Calculated properties

Within GGA-PBEsol, the band of the O-H stretch of OH bonded to Hf and Si (one mode per cell) at the reacting site after the step Hf-O-H* + SiCl4 → Hf-O-SiCl3* + HCl (earlier: HfCl4 binds at O-H and loses Cl as HCl, then H2O replaces the grafted group's Cl with OH, releasing HCl (three times)) on α-cristobalite SiO$_{2}$(101) surface with 4.9 single silanol groups per nm² (lateral cell size 1.6 nm²) (remark: such values missed their lab check in r2SCAN+rVV10; the product may have lower forms) is found to have a harmonic vibrational wavenumber ν̃ of 3544 cm^-1.